Y,Ce-codoped polar orthorhombic (Pca2_1) HfO2 with Y on 12.5% and Ce on 6.25% of the cation sites and compensating vacancies on 3.12% of the O sites, no applied stress, one quasirandom Hf26Y4Ce2O62 supercell, single-domain homogeneous reversal, Pbcm-mediated, O crossing from one side of the cation planes to the other by PBEsol (remark: not checked against measurements; the polar phase is strongly distorted) → energy barrier to polarisation reversal, ΔE_b 205.4 meV per formula unit, E_reversed − E_initial (dopants fixed in place) 12.6 meV per formula unit, switched charge density along c divided by two (P_s) 81.6 μC/cm²
zinc- and hafnium-codoped wurtzite AlN, with 16.7% and 16.7% of cation sites occupied, respectively, no applied stress, one quasirandom Al32Zn8Hf8N48 supercell, single-domain homogeneous reversal by way of the h-BN-type structure by PBEsol (remark: not checked against measurements) → energy barrier to polarisation reversal, ΔE_b 132.0 meV per formula unit, E_reversed − E_initial (dopants fixed in place) -8.0 meV per formula unit, switched charge density along c divided by two (P_s) 119.7 μC/cm²